Task: estimate the r2SCAN result for 4H-SiC covered by a-Si0.9Ca0.1O1.9 (remark: a learned potential made the glass).
Answer: ρ (insulator) 2.307 g/cm^3 and electronic dielectric constant of the gate insulator 2.212